DFT results

PBEsol gives InGa3AsPSb2 (space group Cm) a ΔHf of -0.17 eV/atom. MACE-MPA-0 (machine-learned potential) gives Bi2SSeTe (space group R3m) (remark: doubtful: it includes the strain energy of another functional's geometry) a ΔHf of -0.34 eV/atom. r2SCAN gives K4P2Zn (space group R-3m) a ΔHf of -0.53 eV/atom. PBE predicts that zircon-type BNbO4 has a ΔHf of -2.59 eV/atom. PBE predicts that Al5GaPSb5 (space group Pm) has a ΔHf of -0.21 eV/atom. SevenNet-l3i5+D3(BJ) (machine-learned potential) gives Sb2Se2SnTe2 (space group R3m) a ΔHf of -0.26 eV/atom. PBE gives CoRuSi2V2 (space group Pmn21) a ΔHf of -0.51 eV/atom. PBEsol predicts that Cd2SSe3Zn2 (space group Pm) has a ΔHf of -0.61 eV/atom. revPBE predicts that rocksalt tin monophosphide (remark: doubtful: it includes the strain energy of another functional's geometry) has a ΔHf of 0.01 eV/atom. rev-vdW-DF2 predicts that PtSeTe (space group Cm) (remark: doubtful: it includes the strain energy of another functional's geometry) has a ΔHf of -0.28 eV/atom. r2SCAN predicts that MoN2V (space group P-3m1) has a ΔHf of -0.91 eV/atom. PBEsol predicts that CoFe2Ni (space group P4/mmm) has a ΔHf of 0.01 eV/atom. PET-OMat-S (machine-learned potential) gives Heusler LiNi2Sn a ΔHf of -0.27 eV/atom. PBEsol gives Co2Ni2Rh (space group Immm) a ΔHf of 0.04 eV/atom. PBEsol predicts that GaO6Sc3 (space group R-3) has a ΔHf of -3.13 eV/atom. PET-MAD-S 1.6 (machine-learned potential) predicts that Hf3Mo2N6Ti (space group P-62m) has a ΔHf of -1.40 eV/atom. PBEsol predicts that GeHfO8SiZr (space group I-4m2) has a ΔHf of -2.98 eV/atom. PBE gives InN6Sc5 (space group C2/m) (remark: doubtful: it includes the strain energy of another functional's geometry) a ΔHf of -1.74 eV/atom. PBE gives Mg2TiGeO6 (space group R3) (remark: doubtful: it includes the strain energy of another functional's geometry) a ΔHf of -2.46 eV/atom. PBEsol predicts that Hf2S3SeSi4Zr2 (space group I4mm) (remark: doubtful: it includes the strain energy of another functional's geometry) has a ΔHf of -1.32 eV/atom. PET-OMat-S (machine-learned potential) predicts that C40 NbSi2 (space group P6222) has a ΔHf of -0.54 eV/atom. Experiment gives it a formation enthalpy of -138 kJ/mol, or -0.477 eV/atom (298 K). PBE predicts that S3TaTeW (space group P3m1) (remark: doubtful: it includes the strain energy of another functional's geometry) has a ΔHf of -0.70 eV/atom. LAK gives Ta2O5 (space group Cmmm) (remark: doubtful: it includes the strain energy of another functional's geometry) a ΔHf of -3.21 eV/atom. When Ta2O5 (phase not stated) is measured, the formation enthalpy is -2100 kJ/mol, or -3.1 eV/atom (298 K). PBEsol gives Al2InN3 (space group Cmc21) a ΔHf of -0.97 eV/atom. PET-OMat-S (machine-learned potential) gives Ag4Al3InTe8 (space group C2) a ΔHf of -0.35 eV/atom. PBEsol gives Ir4Ni3PdGe3Si5 (space group Pm) a ΔHf of -0.56 eV/atom. PET-OMat-S+D3(BJ) (machine-learned potential) predicts that a nanosheet of HfSSe (space group Cm) (1L) has a ΔHf of -1.42 eV/atom. r²SCAN+rVV10 predicts that a sheet of GeSb2Te4 (space group R3m) (1 layer) has a ΔHf of -0.05 eV/atom. PBEsol predicts that Mn4O3S5 (space group Pm) (remark: not the ground state) has a ΔHf of -0.90 eV/atom. r²SCAN+D3(BJ) predicts that CdGeI6 (space group P312) (remark: doubtful: it includes the strain energy of another functional's geometry) has a ΔHf of -0.58 eV/atom. LDA predicts that ZrTiGe2 (space group P-6m2) (remark: doubtful: it includes the strain energy of another functional's geometry) has a ΔHf of -0.66 eV/atom. PET-MAD-S 1.6 (machine-learned potential) gives HfN2Zr2 (space group P2/m) a ΔHf of -1.58 eV/atom.